DFT results

r2SCAN+rVV10 predicts that trigonal SnI$_{2}$ (P$\bar{3}$m1) has a crystal density of 5.07 g/cm^3, an energy above the lowest-energy combination of other phases of -187 meV atom⁻¹ and an atomisation energy per atom of 2.65 eV atom⁻¹. Measurements on SnI2 (C2/m) find a cohesive energy of 2.27 eV per atom (heats of formation). Measurements on SnI2 (monoclinic, C2/m) find a density of 5285 kg/m³ (298 K). DFT (r2SCAN) gives CaNi2Si2 (I4/mmm) a crystal density of 4.69 g/cm^3, an atomisation energy per atom of 4.80 eV atom⁻¹ and a density of states at the Fermi level of 0.54 per eV per atom. DFT-PBE predicts that orthorhombic VNaO$_{3}$ (Pnma) has a crystal density of 2.75 g/cm^3, an energy above the lowest-energy combination of other phases of 18 meV atom⁻¹ and an atomisation energy per atom of 5.48 eV atom⁻¹. When VNaO3 (Pnma) is measured, the density is 2.877 g/cm³ (β, metamunirite, synthetic, specific gravity). DFT (r2SCAN) gives Yb2FeP2 (Cmc21) a crystal density of 7.68 g/cm^3, an atomisation energy per atom of 4.20 eV atom⁻¹ and a density of states at the Fermi level of 0.584 per eV per atom. r2SCAN+U gives triclinic Fe$_{6}$K$_{2}$O$_{11}$ (P1) a crystal density of 3.60 g/cm^3 and an energy above the lowest-energy combination of other phases of 157 meV atom⁻¹. DFT-PBE gives tetragonal ZnNdSbO (P4/nmm) a crystal density of 6.81 g/cm^3 and an energy above the lowest-energy combination of other phases of -22 meV atom⁻¹. r2SCAN+U gives rhombohedral Cr$_{3}$Al$_{2}$LiO$_{8}$ (R3m) a crystal density of 4.26 g/cm^3 and an energy above the lowest-energy combination of other phases of 16 meV atom⁻¹. DFT (r2SCAN) gives rhombohedral V$_{3}$LiO$_{6}$ (R$\bar{3}$) a crystal density of 4.47 g/cm^3, an atomisation energy per atom of 5.88 eV atom⁻¹ and a density of states at the Fermi level of 0.352 per eV per atom. r2SCAN+U gives monoclinic NiB$_{2}$O$_{4}$ (C2/c) a crystal density of 4.46 g/cm^3 and an energy above the lowest-energy combination of other phases of -3 meV atom⁻¹. r2SCAN+rVV10 predicts that tetragonal RaBr$_{2}$ (P4$_{2}$/mnm) has a crystal density of 4.38 g/cm^3 and an atomisation energy per atom of 3.89 eV atom⁻¹. Measurements on RaBr2 (Pnma) find a density of 5.79 g/cm³. r2SCAN+rVV10 gives Na2BaSe2 (Cmc21) a crystal density of 4.03 g/cm^3, an energy above the lowest-energy combination of other phases of 42 meV atom⁻¹ and an atomisation energy per atom of 3.65 eV atom⁻¹. DFT (r2SCAN) gives tetragonal GdTe$_{2}$ (P4/nmm) a crystal density of 7.66 g/cm^3, an atomisation energy per atom of 4.22 eV atom⁻¹ and a density of states at the Fermi level of 0.18 per eV per atom.